With transition-state theory on HSE06-D3(BJ)//r2SCAN+rVV10, we obtain for the reaction O-H* + InMe3 → O-InMe2* + CH4 (InMe3 = trimethylindium) at a full inhibitor layer of butanethiol (bound by BuSH + OH* → C4H9S* + H2O; 3.3 per nm²), less one molecule per cell, on a-HfO2 (6.7 OH/nm²) (lateral cell area 1.19 nm², under 10 Pa of gas) (remark: not checked against measurements; one patch of a glass that a learned potential made; with estimated vibrations) a kB T² d ln k/dT for the reaction from the adsorbed state at 250 °C of 0.82 eV, a log10 of the surface reaction rate constant relative to the adsorbed state, k in s⁻¹, T = 250 °C of 5.2, a log10 of the backward rate constant (s⁻¹) at 250 °C of -3.5, an Arrhenius activation energy of the gaseous product's desorption step, 250 °C of 0.07 eV, a base-10 logarithm of the product desorption rate constant in s⁻¹ at 250 °C of 12.2 and a log10 of the reaction probability at 250 °C of -3.0.
Calculations on Co(CO)3(NO) adsorbed on a-SiO2 (4.1 OH/nm²) (1.45 nm² periodic slab model) with transition-state theory on HSE06-D3(BJ)//r2SCAN+rVV10 (remark: not checked against measurements; its electronic state is in doubt; one patch of a glass that a learned potential made; the slab has a lower form) yield an Arrhenius desorption activation energy of the intact molecule at 250 °C of 0.65 eV, a log10[k_des,mol (s⁻¹)] at 150 °C of 9.9, a log10[k_des,mol (s⁻¹)] at 250 °C of 11.4, a log10[k_des,mol (s⁻¹)] at 350 °C of 12.4 and a log10[k_des,mol (s⁻¹)] at 450 °C of 13.0.
With rev-vdW-DF2//r2SCAN+rVV10, we obtain for the reaction Ru(chd)(CO)3 → C9H7O3Ru* + H* (by C-H scission, on the surface's metal atoms; Ru(chd)(CO)3 = tricarbonyl(1,3-cyclohexadiene)ruthenium) at a full inhibitor layer of ethanol (bound by EtOH → C2H5O* + ½ H2; 6.7 per nm²) on bare TiN(100) surface (1.78 nm² periodic slab model) (remark: not checked against measurements; from a constrained structure, not a true saddle; its electronic state is in doubt) an activation energy Ea referenced to the adsorbed state of 3.71 eV.
With r2SCAN+rVV10, we obtain for (diisopropylamino)silane adsorbed on a full inhibitor layer of aniline (bound by aniline → C6H6N* + ½ H2; 2.7 per nm²), less one molecule per cell, on bare W(110) (1.48 nm² cell) a shortest adsorbate–surface Si–W distance (Si of the adsorbate, W of the surface) of 2.48 Å, a z(Si, precursor) − z(top heavy atom, undisturbed layer) of -0.5 Å and an adsorbate net charge from Bader analysis of -0.83 e.